DFT results

r2SCAN meta-GGA predicts that hexagonal TaCrP (P-62m) has a bulk modulus K of 216 GPa.
GGA-PBE gives rhombohedral YScN2 (R-3m) a bulk modulus K of 176 GPa.
r2SCAN meta-GGA predicts that rhombohedral GdNb3WC5 (R3m) has a bulk modulus K of 275 GPa.
r2SCAN+rVV10 gives Tl2Pb2Se3 (R-3m) a bulk modulus K of 32 GPa.
r2SCAN meta-GGA predicts that hexagonal ScTaB4 (P6/mmm) has a bulk modulus K of 252 GPa.
r2SCAN meta-GGA predicts that rhombohedral Zr3TaC2N2 (R-3m) has a bulk modulus K of 271 GPa.
r2SCAN meta-GGA predicts that hexagonal Ti6BAs2 (P-62m) has a bulk modulus K of 156 GPa.
r2SCAN meta-GGA predicts that NdPd4Sb12 (Im-3) has a bulk modulus K of 77 GPa.
r2SCAN meta-GGA gives orthorhombic Th4Pa3Ru3 (Pnma) a bulk modulus K of 91 GPa.
r2SCAN+rVV10 gives tetragonal Nb2Co2GaSb (I-42d) a bulk modulus K of 182 GPa.
r2SCAN meta-GGA gives orthorhombic Al2SiCN2 (Cmc2_1) a bulk modulus K of 214 GPa.
r2SCAN+rVV10 predicts that TlF3 (Pnma) has a bulk modulus K of 83 GPa.